formula	system	theory	remark	result
the reaction CH3C(CH3)N* + O* → CH3C(CH2)N* + OH* on Ni(111)	-	rev-vdW-DF2	not checked against measurements	reaction energy (each species adsorbed separately) 0.34 eV
methylated amorphous SiO2 (a model of SiOCH), with 2.8 Si-CH3 and 1.4 OH per nm²	reaction Mo(PhEt)2 → Mo(PhEt)* + PhEt (Mo(PhEt)2 = bis(ethylbenzene)molybdenum), 1.45 nm² cell	HSE06-D3(BJ)//r2SCAN+rVV10	not checked against measurements; one patch of a glass that a learned potential made; the slab may have a lower form	reaction energy (from the separated reactants to the adsorbed products) 1.33 eV; reaction energy (from the separated reactants to the separated products) 2.13 eV; desorption energy of the gaseous product 0.80 eV
the reaction Rh(EtCp)(cod)* + O* → Rh(EtCp)* + cyclo[CH(O)CH2CH2CHCHCH2CH2CH]* on Rh(111)	cod: 1,5-cyclooctadiene	RPBE//rev-vdW-DF2	this method puts whole depositions too far uphill	reaction energy (each species adsorbed separately) -0.07 eV
bond scission step SiClOCH(CH₂N(CH₃)₂)(CH₃)* → SiOCH(CH₂N(CH₃)₂)(CH₃)* + Cl* on the Si termination of NiSi₂(111)	-	RPBE//rev-vdW-DF2	not checked against measurements	reaction energy (each species adsorbed separately) -0.20 eV
reaction TiCl* → Ti* + Cl* on Si-terminated TiSi(210) (axes b < c < a)	-	RPBE//rev-vdW-DF2	this method puts whole depositions too far uphill	reaction energy (each species adsorbed separately) 1.05 eV
amorphous Al₂O₃ with 7.2 OH per 100 Å² of surface	reaction O-H* + MoCl5 → O-MoCl4* + HCl, 1.11 nm² of surface per supercell	optB88-vdW//r2SCAN+rVV10	not checked against measurements; one patch of a glass that a learned potential made; the slab has a lower form	reaction energy (from the separated reactants to the separated products, with the surface annealed) -1.60 eV
reaction Ta((CH3)3CN)(N(CH3)2)3* → Ta(CH3C(CH2)(CH3)N)(N(CH3)2)3* + H* on Si-terminated TaSi2(10-12)	-	RPBE//rev-vdW-DF2	this method puts whole depositions too far uphill	reaction energy (each species adsorbed separately) 0.14 eV
Si0.5Ge0.5(100)-(2×1), with one H on each dimer atom	reaction Ge-H* + HfCl4 → Ge-Cl* + HfHCl3, 1.22 nm² cell	optB88-vdW//r2SCAN+rVV10	not checked against measurements; one random arrangement of the alloy	reaction energy (from the separated reactants to the adsorbed products) 0.38 eV; reaction energy (from the separated reactants to the separated products) 1.20 eV; desorption energy of the gaseous product 0.82 eV
the reaction ZnCl* + H* → Zn* + HCl* on Ru(0001)	-	r2SCAN+rVV10//rev-vdW-DF2	this method puts whole depositions too far uphill	reaction energy (each species adsorbed separately) 1.58 eV
dissociation of adsorbed cyclo[CH(SiCl₃)CHCHCHCH] into adsorbed Cp and SiCl₃ on Si-terminated IrSi(011) (lattice parameters b < a < c)	-	rev-vdW-DF2	not checked against measurements	reaction energy (each species adsorbed separately) -0.64 eV
elementary step SiF₃I* + * → SiF₂I* + F* on tetragonal MoSi₂(112) with Si termination	-	optB88-vdW//rev-vdW-DF2	not checked against measurements	reaction energy (each species adsorbed separately) -1.10 eV
bond-breaking step that turns adsorbed Rh(CH₂CHCH₂)₂ into adsorbed Rh(CH₂CHCH₂)(CH₂CHCH) plus hydrogen adatom on Al/Rh-terminated RhAl(110)	-	RPBE//rev-vdW-DF2	this method puts whole depositions too far uphill	reaction energy (each species adsorbed separately) -0.55 eV
hydroxylated monoclinic ZrO2(-111), with 4.5 bridging OH per nm²	reaction O-H* + Mo(NtBu)2(NMe2)2 → O-Mo(NtBu)(NHtBu)(NMe2)2* (Mo(NtBu)2(NMe2)2 = bis(tert-butylimido)bis(dimethylamido)molybdenum), 1.33 nm² cell	HSE06-D3(BJ)//r2SCAN+rVV10	not checked against measurements; the product is barely a minimum	reaction energy (from the separated reactants to the adsorbed products) -2.04 eV
reaction Ta((CH3)3CN)(N(CH3)2)(NH)* → Ta((CH3)3CN)(HN(CH3)2)N* on N-terminated ε-TaN(10-11)	-	r2SCAN+rVV10//rev-vdW-DF2	this method puts whole depositions too far uphill	reaction energy (each species adsorbed separately) 0.53 eV
elementary step HN(CH₃)₂* + * → N(CH₃)₂* + H* on W(110)	-	RPBE//rev-vdW-DF2	not checked against measurements	reaction energy (each species adsorbed separately) -0.49 eV
reaction MoH(NH3)Cp2* → MoH(NH2)Cp2* + H* on Mo/N-terminated β-Mo2N(001)	-	optB88-vdW//rev-vdW-DF2	this method puts whole depositions too far uphill	reaction energy (each species adsorbed separately) -0.82 eV
the reaction CH3CH2CH2* → CH3CHCH2* + H* on Ni/Si-terminated NiSi(010) (axes b < a < c)	-	rev-vdW-DF2	not checked against measurements	reaction energy (each species adsorbed separately) -0.44 eV
amorphous Si3N4 with 4.3 NH2 and 4.3 NH per nm²	reaction HfI4 → HfI3* + I*, 1.16 nm² cell	optB88-vdW//r2SCAN+rVV10	not checked against measurements; its edge-sharing tetrahedra may be unusually reactive; one patch of a glass that a learned potential made; the slab has a lower form	reaction energy (from the separated reactants to the adsorbed products) -2.18 eV
bare TiN(100)	reaction [C2H3O2]* + MoO2Cl2 → Cl* + [C2H3O2]MoO2Cl* at a full inhibitor layer of acetic acid (bound by AcOH → C2H3O2* + ½ H2; 5.6 per nm²), 1.78 nm² cell	rev-vdW-DF2//r2SCAN+rVV10	not checked against measurements; in the adsorbed product the ligand only bridges to the surface	reaction energy (from the separated reactants to the adsorbed products) 0.20 eV
reaction SiN(CH3)2* → N(CH3)2* + Si* on Si-terminated PtSi(011) (axes b < a < c)	-	rev-vdW-DF2	not checked against measurements	reaction energy (each species adsorbed separately) -0.07 eV
the reaction Hf(N(CH3)2)(NH)* → Hf(N(CH3)2)N* + H* on Hf/N-terminated HfN(100)	-	r2SCAN+rVV10//rev-vdW-DF2	this method puts whole depositions too far uphill; the program warned about an electronic state	reaction energy (each species adsorbed separately) 0.32 eV
the reaction TiHCpCl2* → TiCpCl2* + H* on Al-terminated Al3Ti(110)	-	optB88-vdW//rev-vdW-DF2	this method puts whole depositions too far uphill	reaction energy (each species adsorbed separately) 0.11 eV
the reaction Co(CH2CHCH2)(CO)3* + H* → Co(CO)3* + CH3CHCH2* on Co/Si-terminated CoSi(100)	-	optB88-vdW//rev-vdW-DF2	this method puts whole depositions too far uphill	reaction energy (each species adsorbed separately) -1.80 eV
the reaction Ni(CH3CH(CH2)NCHCHNCH(CH3)CH3)(iPr-dad)* → Ni(iPr-dad)* + CH3CH(CH2)NCHCHNCH(CH3)CH3* on Ni-terminated δ-Ni2Si(100) (axes b < a < c)	iPr-dad: 1,4-diisopropyl-1,4-diazabutadiene	r2SCAN+rVV10//rev-vdW-DF2	this method puts whole depositions too far uphill	reaction energy (each species adsorbed separately) -0.80 eV
reaction CH2NH* → CH2N* + H* on Si-terminated ZrSi2(021) (axes c < a < b)	-	r2SCAN+rVV10//rev-vdW-DF2	not checked against measurements	reaction energy (each species adsorbed separately) -0.30 eV
clean GaP (110) facet	reaction Te (adatom) + P (top layer) → Te (top layer) + P (adatom) (an adatom's exchange into the top layer), slab model with a 1.25 nm² lateral cell	HSE06-D3(BJ)//r2SCAN+rVV10	not checked against measurements	reaction energy 0.85 eV; reaction energy (to the product, at the best site found) 0.59 eV
conversion of surface-bound cyclo[CH(SiH₃)CHCHCHCH] to surface-bound cyclo[CH(SiH₂)CHCHCHCH] and one hydrogen adatom on the scandium/silicon-terminated (010) face of ScSi (cell edges c < a < b)	-	RPBE//rev-vdW-DF2	not checked against measurements; the program warned about an electronic state	reaction energy (each species adsorbed separately) -0.20 eV
Y₂O₃ glass	reaction Y-O + HF → Y-F + H-O of one molecule with one Y-O bond, one Y–O bond (3.91 Å, chosen for a low saddle-point energy), Y under attack 5-fold coordinated by O, leaving O 3-fold by Y at 81°, 89° and 136° to the bond	r2SCAN on r2SCAN+rVV10 geometries	the same calculation in r2SCAN+rVV10 missed its lab check on reaction energies; a learned potential made the glass; other bonds change too; the search is unsure in glasses with a metal; the molecule falls apart with no barrier; the attacked bond doesn't fully break; counted from a lower form of the glass	reaction energy (from the free gas and the empty glass, negative if favourable) -1.85 eV
bare copper(100)	reaction SiMe3(NMe2) → C5H14NSi* + H* (by C-H scission; SiMe3(NMe2) = (dimethylamino)trimethylsilane), 1.01 nm² of surface per supercell	r2SCAN+rVV10	not checked against measurements	reaction energy (from the separated reactants to the adsorbed products) -0.87 eV
surface decomposition of CH₃CH₂CH₂CH₂* to CH₃CH₂CH₂CH* + H* on the Si termination of NbSi₂(101̄2)	-	optB88-vdW//rev-vdW-DF2	not checked against measurements	reaction energy (each species adsorbed separately) 0.09 eV
amorphous Ta2O5 with 4.7 OH per nm²	reaction O-H* + Zr(NMe2)4 → O-Zr(NMe2)3* + HNMe2 (first ligand exchange), 1.27 nm² cell	r2SCAN+rVV10	not checked against measurements; one patch of a glass that a learned potential made; other bonds change too	reaction energy (from the separated reactants to the separated products) -1.78 eV; desorption energy of the gaseous product 0.41 eV
reaction Ir(Cp)* + O* → Ir* + cyclo[CH(O)CHCHCHCH]* on Ir(111)	-	RPBE//rev-vdW-DF2	this method puts whole depositions too far uphill	reaction energy (each species adsorbed separately) 1.66 eV